DFT results

According to r2SCAN, amorphous indium zinc oxide (In:Zn = 2:1 in atomic ratio) with interstitial hydrogen (168-atom supercell, sample 3, EF at the CBM, referenced to ½H₂) (remark: a learned potential made the glass; not checked against measurements) has a formation energy E^f[X^q] of the lowest-energy site, q = +1 of -1.97 eV, a minimum formation energy across sites in the -1 charge state, excluding non-hydride configurations at -1 of 0.96 eV and a formation energy E_f at the most favorable site for OH with two neighboring trapped electrons at charge -1 of -0.01 eV. At the transition-state theory on optB88-vdW//r2SCAN+rVV10 level, the reaction Mo(CO)6 → MoC6O6(NH2)* (in which the surface's Si-N bond parts, with what it took from the surface in brackets) at a full inhibitor layer of trichloro(propyl)silane (bound by Si(nPr)Cl3 + H* → SiC3H7Cl2* + HCl; 2.6 per nm²) on amorphous Si3N4 with 4.3 NH2 and 4.3 NH per nm² (1.16 nm² cell, gas at 10 Pa) (remark: not checked against measurements; a higher saddle may lie on the way; an unconfirmed saddle; its edge-sharing tetrahedra may be unusually reactive; one patch of a glass that a learned potential made; the slab has a lower form; with estimated vibrations) shows a log10 of the rate constant from the adsorbed state in s⁻¹ at 250 °C of -19.7. According to ωB97X-D3(BJ), gaseous As(SiH3)3 (name: tris(silyl)arsine) has a zero-point vibrational energy (ZPVE) of 2.118 eV. At the PBEsol level, zinc blende AlN co-doped with 12.5% Zn and 12.5% Hf on the cation sites (σ = 0, single SQS configuration, Al₃₆Zn₆Hf₆N₄₈) (remark: not checked against measurements) shows a cell length a of 4.468 angstrom.